Calculated properties

RPBE run on TiMoC2 [No. 166] (remark: doubtful: it includes the strain energy of another functional's geometry) finished: ΔHf = -0.47 eV atom⁻¹